Computed values

ScAl3C3 (P6_3/mmc, #194), +2.25% equibiaxial strain in (0001), other strain components zero
functional: DFT (PBEsol)
lowest optical phonon at the zone centre (negative if imaginary): -28.25 cm⁻¹

Mn3SO6 (R3, #146)
functional: PET-OMat-S (machine-learned potential)
lowest optical phonon at the zone centre (negative if imaginary): 131.4 cm⁻¹

TiNbWN3 (P3m1, #156)
functional: SevenNet-0 (machine-learned potential)
lowest optical phonon at the zone centre (negative if imaginary): 85.29 cm⁻¹

tetragonal PbTiO3 (P4mm), -0.8% biaxial strain in the (001) plane
functional: PET-MAD-S 1.6 (machine-learned potential)
lowest optical phonon at the zone centre (negative if imaginary): 97.63 cm⁻¹